Simulation summary

formula & space group & system & theory & DOS near E_F (about ±0.2 eV) [states/eV per atom] \\
\hline
trigonal AlMoN2 & P3m1 & (11-20) face, slab thickness = 9.0 Å & rev-vdW-DF2 & 0.306 \\